DFT results

rev-vdW-DF2//r²SCAN+rVV10 gives the reaction SiMe3(NMe2) → SiC5H15N(H)* (in which the surface's O-H bond parts, with what it took from the surface in brackets; SiMe3(NMe2) = (dimethylamino)trimethylsilane) on hydroxylated rutile SnO2(110), with 4.7 terminal OH and 4.7 bridging OH per nm² (1.29 nm² cell) (remark: not checked against measurements; sensitive to the slab's thickness) a reaction energy (from the separated reactants to the adsorbed products) of -0.84 eV. optB88-vdW//rev-vdW-DF2 predicts that the reaction Al(CH3)2* + MoF5* → Al(CH3)2F* + MoF4* on Mo(110) (remark: this method puts whole depositions too far uphill; a pose with a barely broken bond is lower) has a reaction energy (each species adsorbed separately) of -1.07 eV. optB88-vdW//r²SCAN+rVV10 predicts that the reaction O-H* + HfCp(NMe2)3 → O-Hf(C5H5)(NMe2)2* + HNMe2 (HfCp(NMe2)3 = (cyclopentadienyl)tris(dimethylamido)hafnium) on β-Si$_{3}$N$_{4}$(0001) surface terminated with 6.0 OH nm⁻² and 6.0 NH nm⁻² (1.50 nm² cell) (remark: not checked against measurements; the slab has a lower form) has a reaction energy (from the separated reactants to the separated products) of -1.63 eV. PBE0-D3(BJ) on r²SCAN+rVV10 geometries predicts that the reaction Si-O + H2O → Si-OH + H-O of one molecule with one Si-O bond in Si$_{30}$C$_{10}$O$_{55}$H$_{30}$ model of organosilicate glass (SiCOH) with a methyl-to-silicon ratio of 1:3 (at one 1.62 Å bond picked as typical, with the attacked Si bonded to 4 O, and the leaving O to 2 Si at an angle of 132° to the bond) (remark: the same calculation in r2SCAN+rVV10 missed its lab check on reaction energies; the glass is a bond-switching model) has a reaction energy (from the free gas and the empty glass, negative if favourable) of 0.20 eV. rev-vdW-DF2 on r²SCAN+rVV10 geometries predicts that the reaction Si-C + HBr → Si-Br + H-C of one molecule with one Si-C bond in amorphous Si$_{28}$B$_{24}$N$_{54}$C$_{8}$H$_{10}$ cell representing SiBCN with 8 at.% H (lowest found in a search over such bonds) (remark: the same calculation in r2SCAN+rVV10 missed its lab check on reaction energies; the glass is a bond-switching model; this glass's gap and easiest reactions may be those of defects; the attacked bond doesn't fully break) has a reaction energy (from the free gas and the empty glass, negative if favourable) of -2.63 eV. r²SCAN+rVV10 predicts that the reaction Si-N + HF → Si-F + H-N of one molecule with one Si-N bond in amorphous Si$_{40}$O$_{40}$N$_{18}$C$_{10}$H$_{14}$ cell representing SiOCN with 11 at.% H (at one 1.73 Å bond picked for a low transition state, with the attacked Si bonded to 2 O, 1 N and 1 C, and the leaving N to 3 Si at angles of 107° and 135° to the bond) (remark: this method missed its lab check on reaction energies; the glass is a bond-switching model; the attacked bond doesn't fully break) has a reaction energy (from the free gas and the empty glass, negative if favourable) of -0.20 eV. RPBE//rev-vdW-DF2 predicts that the H-transfer step from adsorbed CH$_{3}$C(O)CC(CH$_{2}$)O to the Ir(211) surface, CH$_{3}$C(O)CC(CH$_{2}$)O* → CH$_{3}$C(O)CC(CH)O* + H* (remark: not checked against measurements) has a reaction energy (each species adsorbed separately) of -0.13 eV. optB88-vdW//rev-vdW-DF2 gives the H-transfer step from adsorbed CHCHCHCHCCHC to the Ru(10-11) surface, CHCHCHCHCCHC* → CHCCHCHCCHC* + H* (remark: not checked against measurements) a reaction energy (each species adsorbed separately) of -0.27 eV. r²SCAN+rVV10//rev-vdW-DF2 predicts that I atom transfer from adsorbed SiHI to the Si-terminated CoSi$_{2}$(111) surface, leaving SiH* (remark: not checked against measurements) has a reaction energy (each species adsorbed separately) of -0.60 eV. ωB97M-V//r²SCAN+rVV10 predicts that the reaction OH* + PhCOOH → C7H5O2* + H2O (PhCOOH = benzoic acid) on amorphous HfO2 with 6.7 OH per nm² (1.19 nm² cell) (remark: not checked against measurements; one patch of a glass that a learned potential made) has a reaction energy (from the separated reactants to the adsorbed products) of -1.67 eV and a reaction energy (from the separated reactants to the separated products, with the surface annealed) of -0.74 eV. ωB97M-V//r²SCAN+rVV10 predicts that the reaction O-H* + GeCl4 → O-GeCl3* + HCl on methylated amorphous SiO2 (a model of SiOCH), with 2.8 Si-CH3 and 1.4 OH per nm² (1.45 nm² cell) (remark: not checked against measurements; one patch of a glass that a learned potential made; the slab may have a lower form) has a reaction energy (from the separated reactants to the adsorbed products) of -0.31 eV, a reaction energy (from the separated reactants to the separated products) of -0.02 eV and a desorption energy of the gaseous product of 0.29 eV. optB88-vdW//r²SCAN+rVV10 gives the reaction MoOCl4 → MoOCl3* + Cl* at a full inhibitor layer of butanethiol (bound by BuSH → C4H9S* + ½ H2; 5.6 per nm²), less one molecule per cell, on bare (100) face of TiN (1.78 nm² cell) (remark: not checked against measurements; other bonds change too; the inhibitors move aside, over an unknown barrier; the reference layer relaxed to a lower form) a reaction energy (from the separated reactants to the adsorbed products) of -1.74 eV.